Task: estimate the r²SCAN+rVV10 result for ZnInSnSe4 (space group Imma).
Answer: ε2^inter(3 eV) 8.0 and ε2^inter(5 eV) 12

Task: estimate the r²SCAN+rVV10 result for ZnPt3O8 (space group R-3m).
Answer: shear modulus 42.8 GPa, modulus of elasticity 110 GPa, lateral contraction ratio ν 0.29, crystallographic density Dx 9.30 g cm⁻³, K 57.0 GPa and universal anisotropy index A^U 6.4

Task: estimate the r²SCAN+rVV10 result for C4H6Ag2Mo4N6O13 (space group P-1).
Answer: shear modulus 15.7 GPa, modulus of elasticity 41.4 GPa, lateral contraction ratio ν 0.32, crystallographic density Dx 3.95 g cm⁻³, K 32.2 GPa and universal anisotropy index A^U 4.5

Q: What does DFT-r2SCAN give for CeAgF5 (space group C2/c)?
A: The principal component of the electric field gradient at the silver site is -5.77 ×10²¹ V/m², the EFG asymmetry parameter η at the Ag site is 0.07, the principal component of the electric field gradient at the cerium site is 14.8 ×10²¹ V/m² and the EFG asymmetry parameter η at the Ce site is 0.37.